{"compound": "gaseous Si(nBu)F3", "system": "name: butyltrifluorosilane", "method": "G0W0@ωB97X-D3(BJ)//ωB97X-D3(BJ)", "remark": "not checked against measurements", "binding energy of occupied level 17, counted from the highest, with levels of like energy grouped [eV]": 21.5, "binding energy of occupied level 18, counted from the highest, with levels of like energy grouped [eV]": 23.9, "binding energy of occupied level 19, counted from the highest, with levels of like energy grouped [eV]": 25.8, "binding energy of occupied level 20, counted from the highest, with levels of like energy grouped [eV]": 37.6, "binding energy of occupied level 21, counted from the highest, with levels of like energy grouped [eV]": 38.4}